DFT results

CuAlW2N4 (copper aluminum tungsten nitride) (Pnnm), (110) surface plane by DFT-r2SCAN (remark: may be polar) → specific surface energy 2.12 J m-2
Ta-Ir-Au compound Ta6IrAu (Pm-3), (100) surface plane by DFT-r2SCAN → specific surface energy 2.78 J m-2
Sc3N (scandium nitride) (P-3m1), (10-13) surface plane by DFT-r2SCAN → specific surface energy 1.37 J m-2
diiron nickel tetraoxide(130) slab (C2/m) by r²SCAN+U (remark: may be polar) → specific surface energy 1.49 J m-2
CaNi4Ga2 (P42/mnm), (221) surface, no spin by DFT-r2SCAN → specific surface energy 1.44 J m-2
Th-Pt compound ThPt3 (Pm-3m), (221) surface plane by DFT-r2SCAN → specific surface energy 1.50 J m-2
Lu2Ta3ReRu8OsSn5(100) slab (P1) by DFT-r2SCAN → specific surface energy 2.31 J m-2
zirconium titanate(121) slab (P2/c) by DFT-r2SCAN → specific surface energy 0.88 J m-2
LiTaNb2N4 (lithium tantalum niobium nitride) (Pmma), (111) surface plane by DFT-r2SCAN → specific surface energy 2.32 J m-2
Mn4CuGe (manganese copper germanide) (P4/mmm), (111) surface plane by DFT-r2SCAN → specific surface energy 1.36 J m-2
La8Fe4Ti4GeAsP2N12(112) slab (Pmm2) by DFT-r2SCAN → specific surface energy 1.20 J m-2
Mn3IrB (manganese iridium boride) (Pm-3m), (110) surface plane by DFT-r2SCAN → specific surface energy 1.99 J m-2